Simulation summary

zabuyelite (Li2CO3) (No. 15), (10-2)-oriented surface; r2SCAN; surface energy σ 0.3 J m⁻²
Ba3FeTa2O9 (0001) (No. 164); r2SCAN (remark: may be polar); surface energy σ 1.4 J m⁻²
Ta4SeS (P4mm), (001) surface; optB88-vdW; surface energy σ 0.3 J m⁻²
Zr6ZnGa (112) (No. 123); r2SCAN; surface energy σ 1.8 J m⁻²
Lu2MgS4 (310) (No. 227); r2SCAN; surface energy σ 0.8 J m⁻²
Mo2IrB2 (010) (No. 58); PBEsol; surface energy σ 3.1 J m⁻²
MgZn4S5 (130) (No. 82); r2SCAN; surface energy σ 0.7 J m⁻²
NaLa(CO3)2 (001) (No. 26); r2SCAN; surface energy σ 0.6 J m⁻²
Gd2ZrO5 (310) (No. 15); r2SCAN; surface energy σ 1.0 J m⁻²
CrTe16Se7O56 (10-1) (No. 8), NSP calculation; r2SCAN+rVV10; surface energy σ 0.7 J m⁻²
Ga2SiS (101) (No. 122); r2SCAN; surface energy σ 0.8 J m⁻²
LiBaSb (P63/mmc), (10-13) surface; r2SCAN+rVV10 (remark: perhaps lowered by a distortion); surface energy σ 0.7 J m⁻²
antiperovskite Yb3SnO (221); r2SCAN+rVV10; surface energy σ 1.4 J m⁻²
Cs3HTe2 (012) (No. 14); r2SCAN+rVV10; surface energy σ 0.2 J m⁻²
ErMn2Ge2 (I4/mmm), (112) surface; r2SCAN+rVV10; surface energy σ 1.5 J m⁻²
NiIr2 (Immm), (011) surface, no spin; r2SCAN; surface energy σ 2.8 J m⁻²